When LiHg2Si2 [P4/mbm] is calculated with MACE-MPA-0 (machine-learned potential), the formation enthalpy is 0.23 eV/atom.

When tetragonal LaLiSb2O7 [I-4m2, no. 119] is calculated with LDA, the formation enthalpy is -2.27 eV/atom.

We ran MACE-MPA-0 (machine-learned potential) on tetragonal ordered Cd0.5Zn0.5O [I41/amd, no. 141] and found that its formation enthalpy is -1.26 eV/atom.

When monoclinic ZrMg4SiO8 [C2/m, no. 12] is calculated with PBE, the electron band mass is 0.44 m_e.